First-principles data

β-Si3N4, P_{Si}, charge 0, spin 1/2, about C1 symmetry, nucleus: Si with 4 N at 1.73 Å, 4.9 Å from the atom with the most spin
functional: HSE06 hybrid DFT
remark: this charge is never the stable one; the isotropic part lacks core polarization
eigenvalue of A(²⁹Si) closest to zero: -33.2 MHz
²⁹Si A-tensor principal component of second-largest magnitude: -33.4 MHz
largest-magnitude principal value of the ²⁹Si hyperfine tensor: -38.9 MHz

Si, C_{i}, charge -1, spin 1/2, about Cs symmetry, nucleus: Si with 1 C at 1.76 Å and 2 Si at 2.28 Å, with the most spin
functional: HSE06 hybrid DFT
remark: the isotropic part lacks core polarization
eigenvalue of A(²⁹Si) closest to zero: -81.8 MHz
²⁹Si A-tensor principal component of second-largest magnitude: -82.2 MHz
largest-magnitude principal value of the ²⁹Si hyperfine tensor: -208 MHz

alpha-quartz SiO2 (space group P3221), interstitial Si, charge +1, spin 1/2, about C1 symmetry, nucleus: Si with 3 O at 1.59 to 1.62 Å and 1 Si at 2.30 Å, 2.3 Å from the atom with the most spin
functional: HSE06 hybrid DFT
remark: the state is in doubt; the isotropic part lacks core polarization
eigenvalue of A(²⁹Si) closest to zero: -254 MHz
²⁹Si A-tensor principal component of second-largest magnitude: -255 MHz
largest-magnitude principal value of the ²⁹Si hyperfine tensor: -304 MHz

4H-SiC (space group P63mc, No. 186), H_{i}-O_{C} associate, 4H polytype, charge 0, spin 1/2, on the quasi-cubic site of C, about C1 symmetry, nucleus: Si with 1 H at 1.74 Å and 3 C at 1.86 to 1.89 Å, with the most spin
functional: HSE06 hybrid DFT
remark: this charge is never the stable one; the isotropic part lacks core polarization
eigenvalue of A(²⁹Si) closest to zero: -388 MHz
²⁹Si A-tensor principal component of second-largest magnitude: -391 MHz
largest-magnitude principal value of the ²⁹Si hyperfine tensor: -535 MHz